Computed values

1. SiClF3 adsorbed on Ni-terminated δ-Ni2Si(100) (axes b < a < c): detailed balance with unit sticking on optB88-vdW//rev-vdW-DF2 (remark: the same calculation in rev-vdW-DF2 missed its lab check on binding energies) log10 of the desorption rate constant in s⁻¹ (200 °C) 10.7, log10 of the desorption rate constant in s⁻¹ (300 °C) 11.5, log10 of the desorption rate constant in s⁻¹ (400 °C) 12.1
2. AlBr adspecies on the Al termination of Al₃Ti(110): detailed balance with unit sticking on rev-vdW-DF2 (remark: this method missed its lab check on binding energies) log10 of the desorption rate constant in s⁻¹ (200 °C) -5.8, log10 of the desorption rate constant in s⁻¹ (300 °C) -2.1, log10 of the desorption rate constant in s⁻¹ (400 °C) 0.5
3. CH₃NC(CH₃)NCH₂ on the mixed aluminum/rhodium-terminated RhAl (110) surface: detailed balance with unit sticking on r2SCAN+rVV10//rev-vdW-DF2 (remark: the same calculation in rev-vdW-DF2 missed its lab check on binding energies) log10 of the desorption rate constant in s⁻¹ (200 °C) -10.5, log10 of the desorption rate constant in s⁻¹ (300 °C) -5.3, log10 of the desorption rate constant in s⁻¹ (400 °C) -1.7
4. CH2CO adsorbed on Mo(111): detailed balance with unit sticking on rev-vdW-DF2 (remark: this method missed its lab check on binding energies) log10 of the desorption rate constant in s⁻¹ (200 °C) -10.3, log10 of the desorption rate constant in s⁻¹ (300 °C) -5.5, log10 of the desorption rate constant in s⁻¹ (400 °C) -2.1
5. Al(CH3CH(CH2)CH3)2(CH3O) adsorbed on Al-terminated Al3Ta(110): detailed balance with unit sticking on rev-vdW-DF2 (remark: this method missed its lab check on binding energies; a bond is so stretched that an adsorbate may be little more than its pieces; some starts fell apart, so it may be short-lived) log10 of the desorption rate constant in s⁻¹ (200 °C) -5.3, log10 of the desorption rate constant in s⁻¹ (300 °C) -1.0, log10 of the desorption rate constant in s⁻¹ (400 °C) 1.9
6. MoO₂I₂ adspecies on the Si termination of Mo₃Si(110): detailed balance with unit sticking on RPBE//rev-vdW-DF2 (remark: the same calculation in rev-vdW-DF2 missed its lab check on binding energies) log10 of the desorption rate constant in s⁻¹ (200 °C) 0.8, log10 of the desorption rate constant in s⁻¹ (300 °C) 3.9, log10 of the desorption rate constant in s⁻¹ (400 °C) 6.1
7. SiH2Br2 adsorbed on Si-terminated tetragonal MoSi2(112): detailed balance with unit sticking on rev-vdW-DF2 (remark: this method missed its lab check on binding energies) log10 of the desorption rate constant in s⁻¹ (200 °C) 11.9, log10 of the desorption rate constant in s⁻¹ (300 °C) 12.6, log10 of the desorption rate constant in s⁻¹ (400 °C) 13.0
8. Ir(cod)Cp adsorbed on Ir(211), cod: 1,5-cyclooctadiene: detailed balance with unit sticking on rev-vdW-DF2 (remark: this method missed its lab check on binding energies) log10 of the desorption rate constant in s⁻¹ (200 °C) -4.4, log10 of the desorption rate constant in s⁻¹ (300 °C) -0.5, log10 of the desorption rate constant in s⁻¹ (400 °C) 2.2
9. Al(CH₃)₃* on Al-terminated θ-CuAl₂(001): detailed balance with unit sticking on optB88-vdW//rev-vdW-DF2 (remark: the same calculation in rev-vdW-DF2 missed its lab check on binding energies) log10 of the desorption rate constant in s⁻¹ (200 °C) 6.9, log10 of the desorption rate constant in s⁻¹ (300 °C) 8.7, log10 of the desorption rate constant in s⁻¹ (400 °C) 9.9
10. SiH₃Br/W(110) adsorption system: detailed balance with unit sticking on rev-vdW-DF2 (remark: this method missed its lab check on binding energies; some starts fell apart, so it may be short-lived) log10 of the desorption rate constant in s⁻¹ (200 °C) -12.8, log10 of the desorption rate constant in s⁻¹ (300 °C) -7.7, log10 of the desorption rate constant in s⁻¹ (400 °C) -4.1
11. NH₃ adspecies on the Si termination of NiSi₂(111): detailed balance with unit sticking on optB88-vdW//rev-vdW-DF2 (remark: the same calculation in rev-vdW-DF2 missed its lab check on binding energies) log10 of the desorption rate constant in s⁻¹ (200 °C) 8.3, log10 of the desorption rate constant in s⁻¹ (300 °C) 9.5, log10 of the desorption rate constant in s⁻¹ (400 °C) 10.3
12. Ti(N(CH3)2)2Cl2 adsorbed on N/Ti-terminated TiN(100): detailed balance with unit sticking on rev-vdW-DF2 (remark: this method missed its lab check on binding energies) log10 of the desorption rate constant in s⁻¹ (200 °C) -12.7, log10 of the desorption rate constant in s⁻¹ (300 °C) -6.6, log10 of the desorption rate constant in s⁻¹ (400 °C) -2.3
13. O2 adsorbed on Al-terminated γ-TiAl(110): detailed balance with unit sticking on RPBE//rev-vdW-DF2 (remark: the same calculation in rev-vdW-DF2 missed its lab check on binding energies; a stray imaginary mode, so a lower structure may lie near; some starts fell apart, so it may be short-lived) log10 of the desorption rate constant in s⁻¹ (200 °C) 0.2, log10 of the desorption rate constant in s⁻¹ (300 °C) 2.8, log10 of the desorption rate constant in s⁻¹ (400 °C) 4.7
14. CHCCHCO adsorbed on Co(0001): detailed balance with unit sticking on RPBE//rev-vdW-DF2 (remark: the same calculation in rev-vdW-DF2 missed its lab check on binding energies) log10 of the desorption rate constant in s⁻¹ (200 °C) -4.2, log10 of the desorption rate constant in s⁻¹ (300 °C) 0.0, log10 of the desorption rate constant in s⁻¹ (400 °C) 2.9
15. atomic Br adsorbed on Hf/N-terminated HfN(100): detailed balance with unit sticking on RPBE//rev-vdW-DF2 (remark: the same calculation in rev-vdW-DF2 missed its lab check on binding energies; the program warned about an electronic state) log10 of the desorption rate constant in s⁻¹ (200 °C) -27.6, log10 of the desorption rate constant in s⁻¹ (300 °C) -20.4, log10 of the desorption rate constant in s⁻¹ (400 °C) -15.3
16. C₂H₄ on Si-terminated tetragonal WSi₂(112): detailed balance with unit sticking on r2SCAN+rVV10//rev-vdW-DF2 (remark: the same calculation in rev-vdW-DF2 missed its lab check on binding energies) log10 of the desorption rate constant in s⁻¹ (200 °C) 0.6, log10 of the desorption rate constant in s⁻¹ (300 °C) 3.5, log10 of the desorption rate constant in s⁻¹ (400 °C) 5.5
17. CH2CHCCH adsorbed on Al/Ir-terminated IrAl(110): detailed balance with unit sticking on rev-vdW-DF2 (remark: this method missed its lab check on binding energies) log10 of the desorption rate constant in s⁻¹ (200 °C) -11.3, log10 of the desorption rate constant in s⁻¹ (300 °C) -5.9, log10 of the desorption rate constant in s⁻¹ (400 °C) -2.2
18. SiCl₄ on the mixed cobalt/silicon-terminated CoSi (100) surface: detailed balance with unit sticking on rev-vdW-DF2 (remark: this method missed its lab check on binding energies) log10 of the desorption rate constant in s⁻¹ (200 °C) 9.9, log10 of the desorption rate constant in s⁻¹ (300 °C) 10.9, log10 of the desorption rate constant in s⁻¹ (400 °C) 11.5
19. H₂O on the mixed aluminum/scandium-terminated Al₃Sc (111) surface: detailed balance with unit sticking on rev-vdW-DF2 (remark: this method missed its lab check on binding energies) log10 of the desorption rate constant in s⁻¹ (200 °C) 7.3, log10 of the desorption rate constant in s⁻¹ (300 °C) 8.5, log10 of the desorption rate constant in s⁻¹ (400 °C) 9.3
20. CH₃CH₂OH/Rh(111) adsorption system: detailed balance with unit sticking on rev-vdW-DF2 (remark: this method missed its lab check on binding energies) log10 of the desorption rate constant in s⁻¹ (200 °C) 8.9, log10 of the desorption rate constant in s⁻¹ (300 °C) 10.1, log10 of the desorption rate constant in s⁻¹ (400 °C) 11.0
21. N₂H₄/Ru(0001) adsorption system: detailed balance with unit sticking on RPBE//rev-vdW-DF2 (remark: the same calculation in rev-vdW-DF2 missed its lab check on binding energies) log10 of the desorption rate constant in s⁻¹ (200 °C) 9.5, log10 of the desorption rate constant in s⁻¹ (300 °C) 10.8, log10 of the desorption rate constant in s⁻¹ (400 °C) 11.7
22. Ni(tmeda)Cl2 adsorbed on Al/Ni-terminated NiAl(110), tmeda: tetramethylethylenediamine: detailed balance with unit sticking on r2SCAN+rVV10//rev-vdW-DF2 (remark: the same calculation in rev-vdW-DF2 missed its lab check on binding energies; may be bound too weakly, as this method favours another spin) log10 of the desorption rate constant in s⁻¹ (200 °C) 1.9, log10 of the desorption rate constant in s⁻¹ (300 °C) 4.4, log10 of the desorption rate constant in s⁻¹ (400 °C) 6.2
23. SiBrCl₃ on Si-terminated HfSi(210) (b < c < a setting): detailed balance with unit sticking on rev-vdW-DF2 (remark: this method missed its lab check on binding energies) log10 of the desorption rate constant in s⁻¹ (200 °C) 9.2, log10 of the desorption rate constant in s⁻¹ (300 °C) 10.4, log10 of the desorption rate constant in s⁻¹ (400 °C) 11.2
24. CpH adsorbed on Si-terminated MnP-type RhSi(011) (axes b < a < c): detailed balance with unit sticking on rev-vdW-DF2 (remark: this method missed its lab check on binding energies) log10 of the desorption rate constant in s⁻¹ (200 °C) 0.4, log10 of the desorption rate constant in s⁻¹ (300 °C) 3.5, log10 of the desorption rate constant in s⁻¹ (400 °C) 5.7